[r2SCAN meta-GGA] LaNiB in P4/nmm, H interstitial (H_i) (remark: in a cell of 24 atoms): binding energy of one added H atom = 0.69 eV, volume that one added H atom takes up = -2.6 Å³
[r2SCAN meta-GGA] TaN in P-6, H interstitial (H_i): binding energy of one added H atom = -1.20 eV, volume that one added H atom takes up = 2.1 Å³, change of the cell's net moment with one H atom added = 0.00 μB
[r2SCAN meta-GGA] MgCu2-type ZrZn2, H interstitial (H_i): binding energy of one added H atom = -0.03 eV, volume that one added H atom takes up = 3.4 Å³, change of the cell's net moment with one H atom added = -0.86 μB
[r2SCAN meta-GGA] PaGa3 in P63/mmc, H interstitial (H_i): binding energy of one added H atom = -0.32 eV, volume that one added H atom takes up = 3.4 Å³, change of the cell's net moment with one H atom added = 0.00 μB
[r2SCAN meta-GGA] KCo2Al9 in P6/mmm, H interstitial (H_i): binding energy of one added H atom = 0.25 eV, volume that one added H atom takes up = 3.7 Å³, change of the cell's net moment with one H atom added = 0.00 μB
[r2SCAN meta-GGA] Zr14N19 in Cmcm, interstitial H: binding energy of one added H atom = 1.19 eV, volume that one added H atom takes up = 2.0 Å³, change of the cell's net moment with one H atom added = 0.00 μB
[r2SCAN meta-GGA] LuMg7 in P-43m, interstitial H: binding energy of one added H atom = 0.95 eV, volume that one added H atom takes up = 1.7 Å³, change of the cell's net moment with one H atom added = 0.00 μB
[r2SCAN meta-GGA] Ta3Ru in Immm, H interstitial (H_i): binding energy of one added H atom = -0.18 eV, volume that one added H atom takes up = 3.0 Å³, change of the cell's net moment with one H atom added = 0.00 μB
[r2SCAN meta-GGA] Mg3ZnN in Pm-3m, interstitial H: binding energy of one added H atom = 0.12 eV, volume that one added H atom takes up = 0.3 Å³, change of the cell's net moment with one H atom added = 0.00 μB
[r2SCAN meta-GGA] fluorite-type CoSi2, H interstitial (H_i): binding energy of one added H atom = -0.88 eV, volume that one added H atom takes up = 2.8 Å³, change of the cell's net moment with one H atom added = 0.00 μB
[r2SCAN meta-GGA] Sc2Hf3MoN6 in C2/m, H interstitial (H_i): binding energy of one added H atom = -1.79 eV, volume that one added H atom takes up = 3.3 Å³, change of the cell's net moment with one H atom added = 0.00 μB
[r2SCAN+rVV10] Lu4SbAs3 in Pm-3m, interstitial H (remark: in a cell of 8 atoms): binding energy of one added H atom = -1.19 eV, volume that one added H atom takes up = 0.4 Å³
[r2SCAN+rVV10] KNaCdTe2 in Cmc21, H interstitial (H_i): binding energy of one added H atom = -1.78 eV, volume that one added H atom takes up = 0.3 Å³
[r2SCAN meta-GGA] Ti2VN3 in P63/mmc, H interstitial (H_i): binding energy of one added H atom = -1.57 eV, volume that one added H atom takes up = 3.0 Å³, change of the cell's net moment with one H atom added = 0.42 μB
[r2SCAN meta-GGA] ZrTaWC3 in C2/m, H interstitial (H_i): binding energy of one added H atom = -1.43 eV, volume that one added H atom takes up = 6.3 Å³, change of the cell's net moment with one H atom added = 0.00 μB
[r2SCAN meta-GGA] MnCo2B in Pnma, H interstitial (H_i): binding energy of one added H atom = -0.20 eV, volume that one added H atom takes up = 1.3 Å³, change of the cell's net moment with one H atom added = -0.39 μB, net moment lost on adding one H atom = 0.39 μB